Computed values

At the r2SCAN level, an O atom (bonded to 1 Ga and 2 Zn; 3.01 Å from the defect) at interstitial H (charge -1; as H on metal; nearest metals Ga at 1.6 Å, In at 2.1 Å, Zn at 2.6 Å, Zn at 3.2 Å and Zn at 3.3 Å) in a-InGaZnO4 (cooling rate 3 K/ps) (remark: not checked against measurements; a learned potential made the glass; usually not the lowest form at this charge; includes a lasting rearrangement of the glass; without the cell's charged background, about 0.2 eV higher per unit of positive charge; with the core hole its sign may differ) shows an initial-state O 1s core-level binding energy shift relative to the O average in the defect-free film of -0.24 eV and an O 1s binding energy shift in the initial-state approximation, relative to the same atom without the defect of 0.05 eV.